Computed values

[DD-PBE0] a-SnO2:H_i, E_F at the CBM, referenced to ½H2 (remark: a learned potential made the glass; the activation energy is too high, to judge by measurements on In-Ga-Zn oxides): standard deviation over samples of the minimum E_form plus long-range migration barrier, charge state +1 = 0.16 eV